Simulation summary

Calculations on the (0001) surface of Au1 Pd2 Sn4 (No. 166) (film thickness 9.2 Å) with optB86b-vdW yield a work function of 4.2 eV.
Calculations on the (100) surface of Ir3 Rh1 (No. 139) (film thickness 7.6 Å) with DFT (PBEsol) yield a work function of 5.6 eV.
With DFT (PBEsol), we obtain for the (11-20) surface of Mg2LaAu4Zn (R-3m) (11.3 Å film) a work function of 3.9 eV.
With r2SCAN meta-GGA, we obtain for a (100) thin film of Cd1 Co1 O1 S1 (around 11 Å in thickness, indices relative to the ordered structure's axes, outermost Cd exchanged for Ca) (remark: doubtful: the cells may differ in a second way, such as a distortion that only some of them made, so their differences needn't come from the stated change) a work function of 4.3 eV.
Calculations on the (110) surface of N1 O1 Zr4 (No. 109) (film thickness 10.7 Å) with WC yield a work function of 2.8 eV.
With r2SCAN meta-GGA, we obtain for the (110) surface of IrRhCoAl3 (P4mm) (6.2 Å film) a work function of 4.9 eV.
With optB86b-vdW, we obtain for the (10-10) surface of Al3 Ge2 Ni1 Y3 (No. 189) (film thickness 17.9 Å) a work function of 3.2 eV.
With HSE12s, we obtain for the (010) surface of PtPd5GeSi2 (Amm2) (5.6 Å film) (remark: doubtful: the k-mesh, or the interpolation on it, may be too coarse) a work function of 4.6 eV.
With DFT (PBEsol), we obtain for the (100) surface of N4 Nb1 Ti4 (No. 87) (film thickness 6.7 Å) a work function of 3.0 eV.
With r2SCAN+SOC, we obtain for the (0001) surface of Pd3Cu (P63/mmc) (11.1 Å film) a work function of 5.1 eV.
With WC, we obtain for the (11-20) surface of La2PdAgGe2 (P-6m2) (11.0 Å film) a work function of 3.6 eV.
Calculations on the (010) surface of C4 Hf1 Mo1 Nb2 (No. 12) (film thickness 4.7 Å) with optB88-vdW yield a work function of 4.3 eV.
With DFT (PBEsol), we obtain for the (10-10) surface of TiPdIn (P63/mmc) (8.0 Å film) a work function of 4.9 eV.
With GAM, we obtain for a (10-10) film of Sc2Co3Al (about 9 Å thick (on the ordered crystal's own axes), with Ir for the outermost Co) (remark: doubtful) a work function of 3.6 eV.
Calculations on the (010) surface of C3 La2 Mo1 W1 (No. 8) (film thickness 5.1 Å) with r2SCAN meta-GGA yield a work function of 2.8 eV.
Calculations on the (11-20) surface of Al1 C1 Cr1 Ti1 (No. 187) (film thickness 5.8 Å) with r2SCAN meta-GGA yield a work function of 3.5 eV.